{"formula": "tetragonal K₂CdZrO₄", "sg": "I4̄", "case": "on the lattice of K2CdTiO4", "xc": "DD-r2SCANH", "computed minimum direct band gap [eV]": 6.489}